Calculated properties

Formula, Space group, Case, Method, Remark, Result
Ti(0001) (clean surface), -, "ordered monolayer of the amine C4H11N (R-NH2 → RNH2*, R = butyl), grafting density 5.39 molecules/nm², 2 per simulation cell", rev-vdW-DF2, "this kind of calculation missed its lab check; r2SCAN+rVV10's magnetism here may be an artefact; such changes were mostly too negative; without spin, though the layer may be magnetic; its size may be too small, as electrons may leak into the layer", change in work function on coating -2.87 eV
InF3(01-12) surface, -, "ligand transfer F* + SiBr4 → Br* + SiFBr3, which hands Br to a top In atom (originally bonded to 6 F), simulation cell with a 1.17 nm² cross-section parallel to the surface", ωB97M-V//r2SCAN+rVV10, not checked against measurements, "adsorption energy before reaction (negative if bound) -0.49 eV; reaction energy (from the separated reactants to the separated products) -1.04 eV; reaction energy (from the separated reactants to the adsorbed products, before desorption) -1.32 eV; desorption energy of the gaseous product 0.27 eV"
aqueous-phase Si–N bond cleavage of Si(OSiH3)2(NH2)–NHSiH3 (silicon oxynitride cluster) involving two HF, -, "explicit solvation by 3 extra waters, 1 molar etchant in preassociated form, associative channel", LC-ωPBE-D3(BJ)/SMD//B3LYP-D4, "this method missed its lab check; the change with temperature is unreliable; probably overstates the barrier, as another protonated group would leave first; rough, as its top isn't a saddle; ωB97M-V's Si-N barriers are far below those from measured etch rates", "log10 of the Eyring rate per bond in s⁻¹ (80 °C, 1 mol/L of preassociated etchant) 8.9"
alpha-quartz GeO2, P3121, "C migration by the vacancy mechanism, path: the lowest for long-range travel, on O's site, paired with a vacancy of O, charge 0", HSE, a rival form or path lies close; not checked against measurements, migration volume (positive if pressure raises the barrier) 8.7 Å³
gallium arsenide (GaAs), -, "Si_Ga-V_Ga pair, charge -2, Cs symmetry, atom: the defect's Si, with 4 As as neighbours", r²SCAN, -, "single-atom (Einstein) wavenumber (stiffest axis, with all other atoms held) 354 cm-1; single-atom (Einstein) wavenumber (middle axis, with all other atoms held) 326 cm-1; single-atom (Einstein) wavenumber (softest axis, with all other atoms held) 324 cm-1"
zinc-blende GaP, F-43m, "O on P's site next to Si on Ga's site, charge 0, Cs symmetry, local vibrational mode: the 2nd highest of 6, an asymmetric P-Si-P stretch", r²SCAN, -, "share of the mode's kinetic energy (on the defect's Si) 0.60; share of the mode's kinetic energy (on a P 2.27 Å from the defect's Si, the higher in share of 2 such) 0.18; share of the mode's kinetic energy (on a P 2.27 Å from the defect's Si, the lower in share of 2 such) 0.18; angle of the motion from a ⟨110⟩ direction (for the defect's Si) 0 degrees"
hexagonal InN (P63mc) in which O substitutes for 2.78% of the N (dopant concentration 8.9×10²⁰ cm⁻³), -, "regularly spaced neutral dopants, constrained to the pristine r2SCAN cell, no SO coupling", r²SCAN, not checked against measurements, shift of the valence band edge on doping (aligned at the host's cores) -0.041 eV; spectral weight kept by the valence band edge 95 %; share of the valence band edge on O 0.4 %
4H-silicon carbide, -, "Si_C-F_i pair, at the h site of C, total magnetic moment 1 μ_B for q = 0 and 0 μ_B for q = -1", r²SCAN, "one charge is never the lowest (negative U); from an extrapolated curve; such barriers missed their lab check, and real ones can be far lower", classical capture barrier from the configuration-coordinate curves (hole capture at charge -1) 0.15 eV
am-SiO2 with 4.1 F per nm² of surface, -, "ligand transfer F* + AlCl2(CH3) → Cl* + AlFCl(CH3), which hands Cl to a top Si atom (originally bonded to 3 O and 1 F), simulation cell with a 1.45 nm² cross-section parallel to the surface", RPBE//r2SCAN+rVV10, "not checked against measurements; one patch of a glass that a learned potential made; the surface is metastable, as it has a lower form", "adsorption energy before reaction (negative if bound) 0.08 eV; reaction energy (from the separated reactants to the separated products) 0.29 eV; reaction energy (from the separated reactants to the adsorbed products, before desorption) 0.86 eV; desorption energy of the gaseous product -0.56 eV"
reaction Ru(cymene)(chd)* → Ru(cyclo[CH2CHCHCHCHCH])(cymene)* + H* on Ru(10-15) precovered with 5.9 CO per nm², -, "1.69 nm² cell, chd: 1,3-cyclohexadiene, cymene: p-cymene", r2SCAN+rVV10//rev-vdW-DF2, "the same calculation in rev-vdW-DF2 missed its lab check on clean surfaces' barriers; the barrier may be too high, as the path starts above the reactants' lowest state", "energy of the transition state less that on the clean surface, both relative to the gas 1.47 eV"
gas-phase reaction Zr(N(CH3)2)4 + C6H5OH → Zr(OC6H5)(N(CH3)2)3 + HN(CH3)2, -, "second reactant: a molecular model of a phenolic hydroxyl; surface modeled: an oxidised carbon mask, or a resist", ωB97X-D3(BJ), -, Zr-N distance (reacting bond in the first reactant) 2.05 Å; Zr-N Mayer bond order (reacting bond in the first reactant) 0.90; Hirshfeld charge on the Zr in the first reactant 0.67 e; H-O distance (reacting bond in the second reactant) 0.96 Å; H-O Mayer bond order (reacting bond in the second reactant) 0.96
hydroxylated (-111) surface of monoclinic HfO2 with 2.3 terminal OH/nm² and 2.3 bridging OH/nm², -, "band of the C-H stretch of CH3 bonded to C (the higher in wavenumber of 2 such; one mode per cell) at the reacting site after the step O-H* + AlEt3 → O-AlEt2* + C2H6, cell covering 1.3 square nanometres", r2SCAN+rVV10, not checked against measurements; the product may have lower forms, "infrared intensity (per cell, field normal to the surface) 17 km/mol"
zirconium (Zr), "P6_3/mmc, #194", "vacancy-mediated Ge diffusion, substitutional on the Zr site, paired with V_Zr", optB86b-vdW on r2SCAN geometries, not checked against measurements, migration barrier (within the (001) plane) 1.04 eV; upper bound on the migration barrier (in all three dimensions) 1.17 eV; top of the highest hop in which the guest moves (above the lowest guest-vacancy pair) 1.04 eV; solute-vacancy binding energy (positive if they attract) 0.17 eV
amorphous In2O3, -, "O atom (bonded to 4 In; 3.14 Å from the defect) at an O vacancy holding two H (charge 0; as two H on metals; the missing O was bonded to 4 In; nearest metals In at 2.1 Å, In at 2.2 Å, In at 2.4 Å, In at 2.9 Å and In at 3.9 Å)", LAK on r2SCAN geometries, such values missed their lab check; a learned potential made the glass, quadrupole coupling C_Q of ¹⁷O 2.97 MHz
amorphous InGaZnO_x (In/Ga/Zn molar ratio 1/4/1), -, "O atom (bonded to 1 In and 2 Ga; to 2 Ga and 1 Zn without the defect; 2.51 Å from the defect) at an O vacancy (charge +2; the missing O was bonded to 1 In and 2 Ga; nearest metals Ga at 2.1 Å, In at 2.1 Å, Ga at 2.6 Å, Ga at 3.0 Å and In at 3.5 Å)", HSE06 on r2SCAN geometries, such values missed their lab check; a learned potential made the glass, quadrupole coupling C_Q of ¹⁷O -4.15 MHz
"Rh_Al in γ-TiAl(110) (Al termination, depth 5.5 Å)", -, (hkl) based on the 4-atom cell, rev-vdW-DF2, this method missed its lab check on pure metals, "substitution energy (Rh taken from solid Rh, Al returned to solid Al) -0.59 eV"